Simulation summary

According to B2GP-PLYP-D3(BJ)//ωB97X-D3(BJ), the reaction V(SH)3(g) + e⁻ → V(SH)2(g) + SH⁻(g) (remark: not checked against measurements) has a thermochemical threshold at 0 K of 0.70 eV.
At the ωB97M-V//ωB97X-D3(BJ) level, the gas-phase ion-pair formation e⁻ + SiH2Me2 → SiHMe2⁺ + H⁻ + e⁻ (remark: not checked against measurements) shows a thermochemical threshold at 0 K of 9.81 eV.